First-principles data

## otherwise clean AlN(10-10), reaction In(CH3)3(g) + NH2* → NH(In(CH3)2)* + CH4(g) (exchange with a surface group; the two bonds swap partners) at a surface Al atom, a neighbouring N bears H, 1.23 nm² cell
transition-state theory on RPBE//r2SCAN+rVV10 results
remark: not checked against measurements; the reference surface relaxed to a lower form; the surface rearranged as it relaxed
log10 of the gas-surface reaction rate in s⁻¹ per free site at a reactant gas pressure of 1 Torr and 1100 °C: -3.4
log10 of the gas-surface reaction rate in s⁻¹ per free site at a reactant gas pressure of 1 Torr and 1350 °C: -2.8
log10 of the gas-surface reaction rate in s⁻¹ per free site at a reactant gas pressure of 1 Torr and 1600 °C: -2.4
common logarithm of the rate constant in s⁻¹ for the adsorbed reactant to cross the barrier at 1100 °C: 7.5
common logarithm of the rate constant in s⁻¹ for the adsorbed reactant to cross the barrier at 1350 °C: 8.4
common logarithm of the rate constant in s⁻¹ for the adsorbed reactant to cross the barrier at 1600 °C: 9.0